DFT results

Ir(111), with a quarter layer of O in fcc hollows (2×2), after adsorbing 15.7 Cl per nm², reaction Cl(g) → Cl(surface), 1.02 nm² cell by r2SCAN+rVV10 (remark: this method missed its lab check; a rebuilt layer, which a real surface needn't reach) → cumulative average reaction energy up to this coverage, starting from zero -2.27 eV
α-cristobalite SiO2 (101) with silanol number αOH = 4.9 nm⁻² (single silanols), Si atom (in C3H8ClOSi; bonded to O, C and Cl, and to O of the surface) of the adsorbed product of the step O-Si(nPr)Cl2* + H2O → O-Si(nPr)Cl(OH)* + HCl (earlier: Si(nPr)Cl3 binds at O-H and loses Cl as HCl), coverage 0.61 per nm² by r2SCAN ΔSCF on r2SCAN+rVV10 geometries (remark: its lab check passed, but had no case like this; the product may have lower forms) → Si 2p3/2 binding energy (referenced to the vacuum level of the adsorbate-free surface, calibrated to one measured line) 107.99 eV, Si 2p3/2 chemical shift referenced to the substrate's own Si 2p3/2 line -0.65 eV, Si 2p3/2 initial-state shift vs. the substrate line -0.44 eV, Si 2p3/2 XPS shift due to final-state effects, measured from the substrate's own peak -0.21 eV
a-Si3N4 with an areal density of 4.3 per nm² for NH2 and 4.3 per nm² for NH, reaction N-H* + MoCl5 → N-MoCl4* + HCl at a full inhibitor layer of butylamine (bound by BuNH2 → C4H11N*; 1.7 per nm²), 1.16 nm² cell, gas at 10 Pa by transition-state theory on HSE06-D3(BJ)//r2SCAN+rVV10 (remark: not checked against measurements; an unconfirmed saddle; its edge-sharing tetrahedra may be unusually reactive; its electronic state is in doubt; one patch of a glass that a learned potential made; the slab has a lower form; with estimated vibrations) → Arrhenius Ea of the reaction from the adsorbed state at 400 °C 0.90 eV, log10 of the forward rate constant from the adsorbed state (s⁻¹) at 400 °C 6.4
a Si dangling bond (backed by two O and one Ge) near the interface of SiO2 on Ge(001), 1.1 Å into the amorphous SiO2 from interface 2, total charge +1, reaction: Si-H + H on an anion → bare Si + H2 by DFT (r2SCAN) (remark: one path at one site in one model; the bonds that change differ from those named; the reactants have a lower arrangement; the same calculation in HSE06 missed its lab check) → EIS − [E(DB⁰) + E(H2, gas) + E(h⁺ at Ge VBM)] -0.34 eV
[Zr(C3H2O4)(OH)2(H2O)4](aq), dodecahedral, singlet, ligand bound by 2 carboxyl O; ligand, in any protonation state: malonate by ωB97M-V/SMD//B3LYP-D4 with 12 explicit outer waters → sum of IAO charges on the outer-shell water molecules 0.05 e
*Al(CH3)3 decomposition to *Al(CH3)2 + *CH3 over the Al-terminated (001) facet of θ-phase CuAl2 with acetylacetonate (acac) preadsorbed at 2.2 nm⁻², 1.83 nm² cell, acac: acetylacetonate by r2SCAN+rVV10//rev-vdW-DF2 (remark: this method puts whole depositions too far uphill; the surface itself rearranges; the layer rearranges into a higher form than its reference, and a lower one may exist; the layer has a lower arrangement that the search missed) → reaction energy for separately adsorbed reactants and products -0.74 eV
gas-phase reaction [GeMe2]2 → 2 GeMe2 by r2SCAN-D4//PBE0-D3(BJ) (remark: not checked against measurements; a structure keeps a stray imaginary mode) → enthalpy change of dissociation at 298 K 177.8 kJ mol⁻¹
product-side complex on the gas-phase ligand-exchange pathway from WOCl4 + Al(C2H5)3 to WO(C2H5)Cl3 + Al(C2H5)2Cl, singlet by ωB97X-D3(BJ) → distance between the Al and Cl atoms that become bonded in the reaction 2.26 Å, MBO of the Al–Cl bond that forms in the reaction 0.70
B-doped wurtzite Al0.67Sc0.33N with B on 8.33% of cation sites, stress-free, one quasi-random Al28Sc16B4N48 cell, uniform polarization reversal through the layered hexagonal structure by r2SCAN+rVV10 → transition-state volume per cation 21.56 Å³, ratio of lattice constants c/a at the transition state 1.322, theoretical band gap (at the transition state) 2.0 eV
gaseous SeO2, name: selenium dioxide by CCSD(T)//ωB97X-D3(BJ) (remark: not checked against measurements) → adiabatic ionisation energy 11.73 eV, EA_v 1.49 eV, anion VDE 1.86 eV
ZrO2 on Al2O3 (both amorphous), Zr atom (bonded to 7 O at 2.05 to 2.39 Å; 4.7 Å into the amorphous ZrO2 from the interface) in a stack by PBEsol ΔSCF on HSE06 geometries (remark: atoms' shifts narrowly missed their lab check; one small model of the interface) → Zr 3d core-level shift with respect to the mean binding energy in the a-ZrO2 interior 0.17 eV, initial-state component of the zirconium 3d chemical shift from the mean peak position inside the amorphous ZrO2 0.17 eV, final-state (relaxation) component of the Zr 3d chemical shift referenced to the mean peak position inside the amorphous ZrO2 0.00 eV
H-covered Si(111), reaction SnCl4(g) + H* → SnCl3* + HCl(g) (exchange with a surface group; the two bonds swap partners) at a surface Si atom, 1.15 nm² cell by r2SCAN+rVV10 (remark: other bonds change too) → d(Sn–Si) of the new bond in the product 2.60 Å
gaseous NbO, name: niobium monoxide by CCSD(T)//ωB97X-D3(BJ) → adiabatic ionisation energy 7.18 eV
gaseous ZrF4(OMe2), name: (dimethyl ether)tetrafluorozirconium by ωB97M-V//ωB97X-D3(BJ) (remark: not checked against measurements; the ion is at best metastable) → anion VDE 1.05 eV
SiH2(NEt2)2 adsorbed on bare monoclinic HfO2(-111), coverage 0.57 per nm², intact by r2SCAN+rVV10 → net Bader charge of the adsorbate 0.20 e, adsorption-induced vacuum level shift -0.52 eV
GeH4 on the Ge(100)-(2×1):Cl surface, one Cl on every dimer atom, coverage 0.78 per nm², intact by rev-vdW-DF2//r2SCAN+rVV10 (remark: not checked against measurements) → adsorption energy, negative when adsorption is favourable -0.12 eV
amorphous InGaZnO4 with no adsorbates or capping groups, etch step COF2(g) → COF (on 1 Ga and 1 O) + F (on 2 Zn) (COF2 breaking its C-F bond), 1.16 nm² cell by RPBE//r2SCAN+rVV10 (remark: not checked against measurements; one patch of a glass that a learned potential made; the path starts from an adduct) → reactant adsorption energy (negative if bound) 0.24 eV
C (Fd-3m, No. 227), in shear on (111) along [1-10], other stresses relaxed by RPBE → τ_true(γ = 1.4%) 6.76 GPa, τ_true(γ = 3.5%) 16.8 GPa, τ_true(γ = 7%) 33.3 GPa, τ_true(γ = 10.5%) 48.8 GPa, τ_true(γ = 14%) 63.3 GPa, τ_true(γ = 17.5%) 76.2 GPa
pair of neutral Cl and Cs atoms in vacuum, lowest electronic state found, classical scattering by the repulsive part of the potential, Cl striking Cs at rest, by laboratory energy by scalar-relativistic r2SCAN (remark: not checked against measurements) → nuclear stopping cross-section Sn(E) at E = 127 eV 209 eV Å², nuclear stopping cross-section Sn(E) at E = 380 eV 368 eV Å², nuclear stopping cross-section Sn(E) at E = 1267 eV 595 eV Å², nuclear stopping cross-section Sn(E) at E = 3800 eV 858 eV Å²
dissociation of TiCl3(OSiH3)⁻ into TiCl2(OSiH3) and Cl⁻ in the gas phase by ωB97M-V//ωB97X-D3(BJ) (remark: not checked against measurements; unsure, as CCSD(T) disagrees) → dissociation energy D_0 2.85 eV
MoO2(NH)Br/β-Mo2N(001) (mixed Mo/N termination) by r2SCAN+rVV10//rev-vdW-DF2 (remark: the same calculation in rev-vdW-DF2 missed its lab check; the program warned about an electronic state) → formation energy E_f with respect to solid molybdenum and gaseous HBr, NH3, H2O and H2 -5.02 eV
Al3Zr (I4/mmm, No. 139), substitutional Si impurity at the Al site, the 4e Al site, D023 structure by DFT (r2SCAN) → ΔV_rel, 200-site supercell -3.2 Å³, distance from the point-defect atom to the closest zirconium atom 2.76 Å, off-center displacement of the Si defect atom 0.19 Å, QTAIM charge of the Si defect atom -1.42 e
bare Cu(111), HfCl4 adsorbed on a full inhibitor layer of 1-hexyne (bound by BuCCH → C6H9* + ½ H2; 6.1 per nm²), less one molecule per cell,, 1.48 nm² cell by optB88-vdW//r2SCAN+rVV10 (remark: not checked against measurements; the adsorbed precursor has a lower state, perhaps behind a barrier) → energy change on adsorption of the intact molecule (negative if bound) -0.68 eV
α-Ga2O3 (R-3c, No. 167), C at an interstitial site, with the pure elements as reservoirs by hybrid DFT (HSE06) (remark: a lower state may be missing; not checked against measurements) → ΔHf (EF = E_VBM + Eg/2) 1.42 eV, q minimizing the formation energy E_f(q) at EF = Eg/2 above the VBM 4 e, formation energy at the VBM for charge state +4 -7.85 eV
Cu2Al3 (P-3m1) by r2SCAN + Boltzmann transport (remark: this method missed its lab check) → phonon-limited electrical resistivity along a at 373 K 8.03 μΩ cm, phonon-limited electrical resistivity along c at 373 K 9.90 μΩ cm, orientationally averaged phonon-limited resistivity at 373 K 8.57 μΩ cm
reaction Mo((CH3)3CN)(N(CH3)2)2* → Mo((CH3)3CN)(N(CH3)2)* + N(CH3)2* on Si-terminated hexagonal MoSi2(10-11) by harmonic transition-state theory on RPBE//rev-vdW-DF2 (remark: only an estimate, as no saddle converged) → log10 of the forward rate coefficient in s⁻¹ at 200 °C 11.2, log10 of the forward rate coefficient in s⁻¹ at 300 °C 11.5, log10 of the forward rate coefficient in s⁻¹ at 400 °C 11.7, log10 of the backward rate constant in site⁻¹ s⁻¹ at 300 °C and unit coverages 9.2
dissociation of gaseous HfCl2(OH)2 into HfCl2(OH) and OH by r2SCAN-D4//ωB97X-D3(BJ) (remark: not checked against measurements) → BDE at 0 K 5.62 eV
GaAs, substitutional Au impurity at the Ga site, charge -2, no free-carrier scattering, 1e20 defects/cm³ by r2SCAN + T-matrix and Boltzmann transport (remark: this method missed its lab check on dopants that give free carriers) → lattice thermal conductivity at 300 K with defect scattering from the mass difference only 25.7 W/(m·K)
amorphous indium gallium oxide (In:Ga = 1:2 in atomic ratio) with interstitial oxygen, at a site where it rests at charge 0 as a peroxide ion, with O bonded to Ga at 1.95 Å, In at 2.20 Å, and O bonded to Ga at 2.02 Å, In at 2.17 Å by hybrid DFT (HSE06) (remark: a learned potential made the glass; not checked against measurements, and a related check on crystals missed; the RPA puts such levels lower in energy; one site in one model) → Ec − ε(0/2-) 1.03 eV
dissociative electron ionisation of an isolated HfF(NH2) molecule giving neutral Hf(NH2), F⁺ and 2 outgoing electrons by r2SCAN-D4//ωB97X-D3(BJ) (remark: not checked against measurements; the spin-orbit correction may lower a closed shell slightly too much) → 0 K thermochemical threshold energy 24.45 eV
ligand loss from Ru(acac)(CH3C(O)CHC(CH2)O)* to give Ru(acac)* and CH3C(O)CHC(CH2)O* on Ru(10-15), acac: acetylacetonate by RPBE//rev-vdW-DF2 (remark: this method puts whole depositions too far uphill) → reaction energy for separately adsorbed reactants and products 0.00 eV
single Tl atom inserted into an amorphous SiN:H network with 20 at.% H, Fermi level at mid-gap by PBEsol on r2SCAN geometries (remark: not checked against measurements; the glass is a bond-switching model; the guest binds to a flaw of the glass in some cells) → stable charge state q 1 e